Simulation summary

transition state of the gas-phase ligand exchange SiH(CH3)2(N(CH3)2) + Al(CH3)3 → Si(CH3)3(N(CH3)2) + AlH(CH3)2, along the singlet reaction coordinate / ωB97X-D3(BJ) / forming Al–H bond length: 2.23 angstrom / Mayer bond order of the developing aluminum–hydrogen bond: 0.15
protonolysis reaction AlH(CH$_{3}$)$_{2}$ + CH$_{3}$C(O)OH → Al(CH$_{3}$C(O)O)(CH$_{3}$)$_{2}$ + H$_{2}$ in the gas phase / ωB97X-D3(BJ) / internuclear separation of the reacting Al–H bond in the first reactant: 1.59 angstrom / MBO of the reacting Al–H bond in reactant 1: 0.94 / net charge on the Al atom in reactant 1 by Hirshfeld partitioning: 0.55 e / internuclear distance of the reacting H–O bond in the second reactant: 0.97 angstrom / Mayer bond order of the second reactant's reacting hydrogen–oxygen bond: 0.95